Calculated properties

r2SCAN predicts that Tm2HfN3 in Immm has a V/N of 12.8 Å³/atom.
r2SCAN predicts that barium lutetium oxide (BaLu2O4) in No. 62 has a volumetric mass density of 8.82 g/cm³, a decomposition energy (negative if stable) of -1 meV per atom and an energy of cohesion of 6.73 eV per atom.
r2SCAN predicts that lithium magnesium zirconium nitride (Li4MgZr15N20) in No. 6 has an elastic shear modulus of 155 GPa and a Young modulus of 376 GPa.
r2SCAN+U gives Ba2MnTaO6 in I4/mmm a maximum local moment m_max of 3.34 Bohr magnetons, a Js of 0.00 T and a min(E_non-FM) − EFM of -9 meV per magnetic atom.
G0W0 from r2SCAN predicts that zinc-blende carborundum has an offset of the lowest direct bandgap above the fundamental bandgap in one-shot GW before excitonic corrections of 3.45 eV.
r2SCAN+rVV10 predicts that In3Se4 in P1 has an elastic shear modulus of 15 GPa and a Young modulus of 38 GPa.
r2SCAN predicts that praseodymium rhenium silicide (PrRe4Si2) in No. 65 (remark: 4f levels left out) has a calculated band gap Eg of 0.00 eV.
r2SCAN predicts that ordered Zr0.75Ti0.25O2 in No. 1 has a calculated band gap Eg of 3.67 eV.
r2SCAN+rVV10 predicts that the (110) face of Ac2AgIn intermetallic in No. 225 has a work function φ of 3.23 eV.
r2SCAN+rVV10 gives K2HfTe2Br in No. 164 a compression modulus of 31 GPa.
r2SCAN+rVV10 predicts that palladium copper hydride (Pd4Cu3H3) in No. 107 has a formation enthalpy of -0.10 eV per atom.
r2SCAN gives lithium lutetium titanium oxide (LiLuTiO4) in No. 62 a calculated band gap Eg of 2.65 eV.
r2SCAN+U predicts that samarium manganese oxide (SmMn2O5) in No. 55 (remark: 4f moments left out) has a maximum local moment m_max of 3.28 Bohr magnetons, a Js of 0.00 T and a min(E_non-FM) − EFM of -5 meV per magnetic atom.
r2SCAN predicts that terbium scandium selenide (Tb2ScSe3) in No. 164 has a volumetric mass density of 7.30 g/cm³, a decomposition energy (negative if stable) of 19 meV per atom and an electronic density of states at the Fermi level N(EF) of 0.51 per eV per atom.
anisotropic Eliashberg theory in r2SCAN predicts that scandium beryllium carbide (ScBe2C2) in No. 164 (spin-orbit: if heavy) has a Tc (anisotropic Eliashberg, r2SCAN, any SOC correction included) of 3.9 K.
r2SCANh gives strontium calcium gold antimonide (SrCaAuSb) in No. 129 a calculated band gap Eg of 1.00 eV.